{"compound": "a-InGaZnO4 (cooling rate 3 K/ps)", "system": "H atom (neighbours Ga at 1.64 Å (which has 4 O), Zn at 1.84 Å (4 O); nearest O at 2.45 and 2.48 Å) at interstitial H (charge -1; as H on metal; nearest metals Ga at 1.6 Å, Zn at 1.8 Å, Zn at 2.5 Å, Ga at 2.6 Å and Zn at 2.7 Å)", "method": "r2SCAN", "remark": "such values missed their lab check, which had only other elements; a learned potential made the glass; usually not the lowest form at this charge", "quadrupole coupling C_Q of ²H [MHz]": 0.054, "field-gradient asymmetry η": 0.51}
{"compound": "indium zinc oxide (amorphous, 1 In per 3 Zn)", "system": "H atom (of a hydroxyl; nearest O at 0.973 and 2.82 Å; its O has Zn at 1.94 Å (which has 4 O), Zn at 2.07 Å (4 O), In at 2.38 Å (6 O)) at interstitial H (charge -1; as a hydroxyl; nearest metals In at 2.4 Å, Zn at 2.5 Å, Zn at 2.6 Å, Zn at 2.8 Å and Zn at 2.9 Å)", "method": "LAK on r2SCAN geometries", "remark": "such values missed their lab check, which had only other elements; a learned potential made the glass; it may ionize in a larger cell; metals trap two of the electrons, and in HSE06 such forms are almost never as stable as charge +1; includes a lasting rearrangement of the glass", "quadrupole coupling C_Q of ²H [MHz]": 0.272, "field-gradient asymmetry η": 0.03}